## BaPd₂PSb in #69, point defect S_P, 1 out of 6
PET-OMat-S (machine-learned potential) results
substitution energy: -0.18 eV